{"formula": "gas-phase reaction GeF4 + H2S → GeF3(SH) + HF", "xc": "transition-state theory on PBE0-D3(BJ)", "remark": "not checked against measurements; the barrier from the reactants' complex may be much higher", "log10 of the rate per molecule in s⁻¹ under 100 Pa of the co-reactant (200 °C)": -4.9, "log10 of the rate per molecule in s⁻¹ under 100 Pa of the co-reactant (300 °C)": -3.5, "log10 of the rate per molecule in s⁻¹ under 100 Pa of the co-reactant (400 °C)": -2.5}
{"formula": "gas-phase reaction HfCp(NMe2)3 + H2O → HfCp(NMe2)2(OH) + HNMe2", "xc": "transition-state theory on ωB97M(2)//PBE0-D3(BJ)", "remark": "not checked against measurements; the reactants first form a complex; the barrier from the reactants' complex may be much higher", "log10 of the rate per molecule in s⁻¹ under 100 Pa of the co-reactant (200 °C)": 2.1, "log10 of the rate per molecule in s⁻¹ under 100 Pa of the co-reactant (300 °C)": 2.0, "log10 of the rate per molecule in s⁻¹ under 100 Pa of the co-reactant (400 °C)": 1.9}